Computed values

r2SCAN+rVV10 run on In2Al6AsSb7 in P3m1, No. 156, point defect P_Sb (site 6 of 7), 1 in 28 finished: calculated max. energy gap near EF = 0.382 eV, calculated energy of the lowest unoccupied state relative to the highest occupied state = 0.382 eV
DFT-HSE06 run on NbW6Mo in P4/mmm, neutral Mo vacancy, 32-atom cell, from the pure elements (remark: doubtful: it includes the strain energy of another functional's geometry) finished: formation energy = 4.72 eV
DFT-HSE06 run on HfTi2N3 in P4/nmm, No. 129, point defect V_Hf^{0}, 48-atom cell finished: electronic density of states near the Fermi level (within about 0.4 eV) = 0.272 states/eV per atom
DFT (LDA) run on In3GaTeSe3 in Pm, No. 6, two-dimensional crystal, 2 layers finished: mh* (harmonic average over directions) = 2.476 m_e